DFT results

lutetium zirconium nitride LuZr2N2 (Immm, No. 71); DFT-r2SCAN; volume 15.3 Å³/atom
KPbF3 (R3c); an optimally tuned hybrid with spin-orbit coupling; calculated band gap 6.75 eV